| crystal | space group | system | functional | workfunction [eV] |
|---|---|---|---|---|
| (0001)-oriented rhombohedral Ti2Ta2Mo3Si2N10 surface | R3m, #160 | - | r²SCAN | 5.72 |
| (10-12)-oriented hexagonal TbNiP surface | P6_3/mmc, #194 | ISPIN = 1 | r²SCAN | 3.53 |
| (2 1 1)-oriented tetragonal Fe4Ni5Al10 surface | I4/m, #87 | ISPIN = 1 | GGA-PBEsol | 4.65 |
| (0001)-oriented hexagonal ZrSn2 surface | P6_222, #180 | - | r²SCAN | 3.92 |
| (1 1 0)-oriented cubic PtCu3N surface | Pm-3m, #221 | - | r²SCAN | 4.76 |
| (0001)-oriented hexagonal NbSi2P4 surface | P6_3/mmc, #194 | - | r²SCAN | 5.59 |
| (0 1 9)-oriented orthorhombic Ni2Pt7 surface | Immm, #71 | - | r²SCAN | 5.44 |
| (2 2 1)-oriented tetragonal ordered Ta0.5Nb0.5 surface | P4_2/mmc, #131 | - | r²SCAN | 3.77 |
| LiAlW2N4 | Pnnm | (100) surface | r²SCAN | 3.37 |
| LaNi2Zn3 | P6/mmm | (10-10) surface, no spin | r²SCAN | 3.85 |
| (1 3 1)-oriented orthorhombic TiTaB3 surface | Cmcm, #63 | - | r²SCAN | 4.42 |
| (1 1 6)-oriented tetragonal Ni2Pd4Cu3In3 surface | I4/mmm, #139 | ISPIN = 1 | r²SCAN | 4.64 |